DFT results

Formula; Space group; System; Functional; Result
Al2GeSiO7; Cm; (010) surface, 11.8 Å film; HSE06@PBE; ionization potential 8.50 eV
(0 0 1) WMo surface; #11; 10.4 Å thick; PBE; surface energy per unit area 2.98 J/m2
AgBiAsI; #160; -; PBEsol; theoretical HOMO-LUMO energy gap ΔE_HL 0.016 eV
Ga2Al5PAs6; #8; -; PET-OMAD-S (machine-learned potential); atomic volume 22.5 Å³/atom